First-principles data

With r²SCAN, we obtain for trigonal Ce₂NOSe (No. 156) a plasma frequency of 0.51 eV, a rms Fermi velocity of 0.44 ×10⁵ m/s, a resistivity times mean free path of 88.9 ×10⁻¹⁶ Ω m², a lowest plasma frequency of 0.22 eV, a highest plasma frequency of 0.60 eV and a resistivity times mean free path along best axis of 63.9 ×10⁻¹⁶ Ω m².
Calculations on tetragonal Ca₂LaRuSr (No. 123) with r²SCAN (remark: metallic, and in good metals electrons carry most of the heat) yield a bulk over shear modulus of 2.01, a longitudinal sound speed of 3.65 km/s, a transverse sound speed of 2.00 km/s, a mean sound speed of 2.23 km/s, a Debye temperature of 200 K and a minimum lattice thermal conductivity of 0.39 W/(m K).